formula  space group  case  functional  remark  enthalpy of formation [eV/atom]
GeSn3O4  -  two-dimensional (2D) nanosheet  PBE  doubtful: it includes the strain energy of another functional's geometry  -1.2
In2Ga2PAs3  Cm, no. 8  -  SevenNet-0 (machine-learned potential)  -  -0.3